Simulation summary

## Rb2K2CdP2 (R-3m, rhombohedral)
SG4 results
hole mass (harmonic mean over directions): 1.910 m_e

## RbSe3 (P-1)
DFT (PBEsol) results
remark: doubtful: it relaxed to a cell whose proportions differ from the given one's by over 8%
hole mass (harmonic mean over directions): 1.419 m_e

## ordered Sn0.5Ge0.5N (Ima2, orthorhombic)
hybrid DFT (HSE06) results
hole mass (harmonic mean over directions): 0.577 m_e

## Cs2BaCd2Te4 (C2/m, monoclinic)
SCAN+rVV10 results
remark: doubtful
hole mass (harmonic mean over directions): 0.776 m_e

## Pb3S2Se (Immm, orthorhombic)
DFT-LDA results
remark: doubtful: the gap is so narrow that the bands may be inverted
hole mass (harmonic mean over directions): 0.107 m_e

## CdZn4S3Te2 (Imm2)
DFT (r2SCAN) results
hole mass (harmonic mean over directions): 0.538 m_e

## LaCuO3 (P2_1/c, monoclinic)
r2SCAN+D4 results
hole mass (harmonic mean over directions): 2.757 m_e

## Sr2ScBiO6 (R-3, rhombohedral)
vdW-DF results
remark: doubtful
hole mass (harmonic mean over directions): 3.709 m_e

## ordered MgTe0.5S0.5 (Cm, monoclinic)
LAK results
remark: doubtful
hole mass (harmonic mean over directions): 0.702 m_e

## MgBeSe2 (Cm, monoclinic)
DFT-LDA results
hole mass (harmonic mean over directions): 0.459 m_e

## Y3SbO6 (R-3, rhombohedral)
LAK results
remark: doubtful
hole mass (harmonic mean over directions): 2.162 m_e

## Sr2InGa3S8 (P222)
DFT (PBEsol) results
hole mass (harmonic mean over directions): 0.868 m_e
median energy of the optical transitions: 5.852 eV
energy of mixing from SrIn2S4 and SrGa2S4 in the I422 structure: 7.288 meV/atom

## K2CdGeSe3S (Cm)
DFT-LDA results
hole mass (harmonic mean over directions): 0.881 m_e

## Mg2TaN3 (C2/c)
HLE17 results
hole mass (harmonic mean over directions): 0.677 m_e

## Na2LaYTe2S2 (P2/m)
vdW-DF2 results
remark: doubtful
hole mass (harmonic mean over directions): 0.616 m_e

## K2LiAg3V2O8 (P-4, tetragonal)
PBEsol+U results
remark: doubtful
hole mass (harmonic mean over directions): 1.816 m_e